Calculated properties

[r²SCAN] Co2WNb (#160) (remark: the magnetic order is undecided): magnetic moment = 0.34 μB/atom